Calculated properties

r2SCAN+rVV10 gives HfCl4 adsorbed on a full inhibitor layer of 1,3-dimethylimidazol-2-ylidene (bound by IMe → C5H7N2* + ½ H2; 3.4 per nm²), less one molecule per cell, on clean (110) surface of tungsten (in-plane cell area 1.48 nm²) (remark: a better pose may have been missed) a shortest distance from the molecule's Cl to the surface's W of 3.04 Å, a height of the precursor's Hf above the undisturbed layer's top heavy atom of 0.8 Å and a net Bader charge of the adsorbed molecule of -0.26 e.